Calculated properties

Formula & Space group & System & Method & Remark & ΔE_sub [eV] \\
\hline
Nb5Al & C2/m, monoclinic & Sn_Al, site fraction 1/4 & DFT (LDA) & doubtful: it includes the strain energy of another functional's geometry & 0.03 \\